First-principles data

When tetragonal Zr₂MnRh (P4/mmm, no. 123) is calculated with r2SCAN, the volume is 17.8 Å³ per atom.
When monoclinic Na₃V(BO₃)(PO₄) (P2₁/m, no. 11) is calculated with r²SCAN+U, the volume is 11.6 Å³ per atom.
We ran r²SCAN+rVV10 on tetragonal CaAg₂F₁₂ (P4̄m2, no. 115) and found that its volume is 15.0 Å³ per atom.
We ran r²SCAN+U+rVV10 on monoclinic RbPbFeBr₅ (C2/c, no. 15) and found that its volume is 36.1 Å³ per atom.
When rhombohedral EuAl₂As₂O₇ (R32, no. 155) is calculated with r2SCAN, the volume is 15.3 Å³ per atom.
When orthorhombic Nd₂CuScS₅ (Cmc2₁, no. 36) is calculated with r2SCAN, the volume is 20.4 Å³ per atom.
We ran r2SCAN on rhombohedral CaTi₄(AsO₄)₆ (R3̄, no. 148) and found that its volume is 13.9 Å³ per atom.
We ran r2SCAN on hexagonal PrCdGa (P6̄2m, no. 189) and found that its volume is 24.1 Å³ per atom.
We ran r2SCAN on FeRh4Ir (Pmmm) and found that its volume is 13.6 Å³ per atom.
We ran r2SCAN on orthorhombic Zr₄TiZn (Cmmm, no. 65) and found that its volume is 21.0 Å³ per atom.
We ran r2SCAN on triclinic Y₂MnC₄ (P1̄, no. 2) and found that its volume is 13.3 Å³ per atom.
When monoclinic Ca₂IrGe₂ (C2/m, no. 12) is calculated with r2SCAN, the volume is 21.4 Å³ per atom.